Calculated properties

crystal, symmetry, case, method, transition level ε(3+/2+) measured from the VBM [eV]
beta-strontium orthosilicate, P21/c, "N incorporated on the O sublattice (NO), on the 4e position, fractional coordinates 0.29, 0.0, 0.57", r2SCAN with HSE06 band edges, 0.55